Calculated properties

With DFT-HSE06, we obtain for ZnTl2Cs2F6 (C2/m, #12) a calculated band gap of 4.74 eV. Calculations on MnCa2SbO6 (P2_1/m, #11) with DFT-HSE06 yield a calculated band gap of 2.30 eV.